Within RPBE on rescaled rev-vdW-DF2 geometries, Pd in place of one Al atom 4.0 Å below the Al-terminated Al3Ti(110) surface (remark: the same calculation in rev-vdW-DF2 missed its lab check on pure metals) is found to have a substitutional energy of Pd at the Al site (μ_Pd and μ_Al from the pure solids) of 0.45 eV.
Within r2SCAN+rVV10, the reaction GeH3SiH3(g) + H* → GeH3* + SiH4(g) (exchange with a surface group; the molecule's Ge atom gives one of its own H atoms to the leaving group, and takes the surface's) at a surface Si atom on H-covered Si(110) (1.25 nm² cell) (remark: its k-points omit Γ, so the gap may be too wide) is found to have an E_HOMO (slab, vs. vacuum, before reaction) of -5.30 eV, a lowest unoccupied energy level of the starting slab with respect to vacuum of -3.23 eV, a top of the slab's occupied states referenced to vacuum after the step once any gaseous product has left of -5.33 eV and a post-reaction slab LUMO (vs. vacuum, any volatile product removed) of -3.27 eV.
One HF molecule in OSG (SiCOH) with a Si-CH2-Si to Si-O-Si ratio of 1:3 (Si32C16O48H32 cell) (at one cell's bottleneck, in a ring of 8 Si, 2 C and 6 O atoms, centred 2.17 Å from the nearest atom of the undisturbed glass, closest contact H to O 1.57 Å) was studied in PBE0-D3(BJ) on r2SCAN+rVV10 geometries (remark: not checked against measurements; the glass is a bond-switching model), where its activation energy for permeation, from the gas phase to the top of the easiest path through the glass equals 0.10 eV and its Ea for diffusion (highest transition state on the easiest route through the glass vs. the most stable site) equals 0.56 eV.
Within r2SCAN-D4//ωB97X-D3(BJ), the gas-phase formation of SiCl3NHN(CH3)2 and HCl from SiCl4 and (CH3)2NNH2 by protonolysis (remark: the same calculation in ωB97M-V missed its lab check on activation energies) is found to have a singlet TS enthalpy relative to isolated reactants (T = 298 K) of 61.7 kJ mol⁻¹.
The band of the Ga-O stretch of OH bonded to Ga and Mo (one mode per cell) at the reacting site after the step O-H* + MoO2Cl2 → O-MoO2Cl* + HCl on amorphous InGaZnO4 with a surface OH density of 6.9 nm⁻² (1.2 nm² cell) was studied in r2SCAN+rVV10 (remark: such values missed their lab check in r2SCAN+rVV10; one small patch, and a learned potential made the glass; the product may have lower forms), where its wave number (harmonic) equals 584 cm⁻¹ and its harmonic frequency ω of the deuterated analog (D for H) equals 556 cm⁻¹.
An O atom (bonded to 2 Si at 1.64 to 1.65 Å with an angle of 134°; 2.5 Å from the defect's centre; 2.1 Å into the amorphous SiO2 from the interface) at an O vacancy (charge 0; 0.7 Å into the amorphous SiO2 from the interface) in a stack of SiO2 on Si0.5Ge0.5(001) pseudomorphic to Si was studied in HSE06 ΔSCF (remark: atoms' shifts narrowly missed their lab check; one small model of the interface; the alloy is an ordered stand-in), where its XPS binding-energy shift of O 1s from the same atom's defect-free value equals -0.40 eV.
Within DFT-r2SCAN, oxygen vacancy near the a-ZrO2/a-Al2O3 interface (5.2 Å into the amorphous Al2O3 from interface 1, total charge +2, reaction: H in the O vacancy + H on a nearby anion → the vacancy + H2) (remark: one path at one site in one model; the end was held apart, and is no minimum; the end differs between HSE06 and r2SCAN; only H's modes are counted, with one too many at the saddle; not checked against measurements) is found to have a zero-point energy contribution to the forward reaction barrier for hydrogen (¹H) of -0.109 eV, a ZPE correction to the forward barrier (D) of -0.077 eV, a zero-point shift of the backward barrier, protium of -0.036 eV, a change in reverse barrier height due to zero-point energy, D case of -0.026 eV, a ZPE correction to the reaction energy (H) of -0.072 eV and a zero-point vibrational energy (ZPVE) correction to the energy of reaction, deuterium case of -0.051 eV.
Within DFT-r2SCAN, a gallium-site vacancy next to a hafnium substitutional on gallium (V_{Ga}–Hf_{Ga}) in beta-Ga2O3 [C2/m] (on the Ga site with 4 O neighbours at a mean 1.84 Å and the Ga site with 4 O neighbours at a mean 1.84 Å, net spin 1 μB at charge -1 and 0 μB at charge -2, in a metastable form at charge -1) (remark: it has rearranged away from the named sites; one charge is never the lowest (negative U); the host also self-traps holes; such energies were too low in their lab check) is found to have a vertical photoionisation energy for hole release from charge state -1 of 1.81 eV.
Within DFT-HSE06, an yttrium substitutional on zirconium next to a phosphorus substitutional on silicon (Y_{Zr}–P_{Si}) in zircon-type ZrSiO4 (charge +1, spin 1/2, about Cs symmetry, nucleus: O with 1 Si at 1.69 Å, 1 Zr at 2.28 Å and 1 Y at 2.50 Å, with the most spin) is found to have a smallest-magnitude principal value of the ¹⁷O hyperfine tensor of 66.3 MHz, a ¹⁷O HFC principal value Aii (second largest in magnitude) of 67.0 MHz, a ¹⁷O HFC principal value Aii (greatest in magnitude) of -270 MHz and a core spin-polarisation contribution to A_iso(¹⁷O) of 94.2 MHz.
Within G0W0@ωB97X-D3(BJ)//ωB97X-D3(BJ), gaseous BMe3(NHMe2) (name: (dimethylamine)trimethylboron) is found to have an ionization energy of occupied level 1, counted from the highest, degenerate levels grouped of 9.7 eV, an ionization energy of occupied level 2, counted from the highest, degenerate levels grouped of 11.0 eV, an ionization energy of occupied level 3, counted from the highest, degenerate levels grouped of 12.2 eV, an ionization energy of occupied level 4, counted from the highest, degenerate levels grouped of 12.5 eV, an ionization energy of occupied level 5, counted from the highest, degenerate levels grouped of 13.4 eV and an ionization energy of occupied level 6, counted from the highest, degenerate levels grouped of 14.1 eV.
Within RPBE//rev-vdW-DF2, adsorbed CHCHNH2 on Al-terminated Ni2Al3(10-11) (remark: the same calculation in rev-vdW-DF2 missed its lab check) is found to have a formation energy referenced to gas-phase CH4, NH3 and H2 of 2.15 eV.
Within DFT-HSE06, a gallium-site vacancy next to a silicon substitutional on arsenic (V_{Ga}–Si_{As}) in ZB GaAs (charge -1, spin 1/2, about Cs symmetry, nucleus: As with 3 Ga at 2.42 to 2.46 Å, 3.74 Å from the atom with the most spin, mean of 2 alike) (remark: this charge is never the stable one; the isotropic part lacks core polarization; in a test radical the isotropic part was over 25% off the all-electron value) is found to have an A_iso(⁷⁵As) of 105 MHz and a b(⁷⁵As) (anisotropic hf term, A∥ = a + 2b) of 10.3 MHz.